Q: What does MACE-MPA-0 (machine-learned potential) give for WNbV2C3 (R3m)?
A: The elastic modulus C44 is 99.85 GPa, the ν_VRH is 0.324, the longitudinal acoustic velocity (polycrystalline average) is 7.013 km/s, the transverse wave speed cT in a polycrystalline solid is 3.579 km/s and the elastic-constant Debye temperature TD is 537.4 K.

Q: What does DFT (r2SCAN) give for PrSeCl (P4/nmm)?
A: The lowest zone-center optical phonon frequency (negative if imaginary) is 67.50 cm⁻¹.